{"formula": "BaCaIrH5", "sg": "P4/nmm", "xc": "G0W0 with spin-orbit coupling", "calculated electronic band gap [eV]": 1.27}
{"formula": "Tl2Sb2S", "sg": "R3m", "xc": "HSE06", "calculated electronic band gap [eV]": 0.00}
{"formula": "PbThO3", "sg": "P2_1/m", "xc": "HSE06", "calculated electronic band gap [eV]": 3.67}
{"formula": "CsAg3S2", "sg": "P-3m1", "xc": "HSE06", "calculated electronic band gap [eV]": 3.01}
{"formula": "Ra2NdBiO6", "sg": "C2/m", "xc": "HSE06", "remark": "4f levels left out", "calculated electronic band gap [eV]": 3.68}
{"formula": "NiB2O4", "sg": "P6122", "xc": "r²SCAN+U", "calculated electronic band gap [eV]": 3.18}
{"formula": "BaSrHfZrO6", "sg": "F-43m", "xc": "r2SCAN", "calculated electronic band gap [eV]": 4.02}
{"formula": "RbSbO3", "sg": "Pm-3m", "xc": "r²SCANh", "calculated electronic band gap [eV]": 0.00}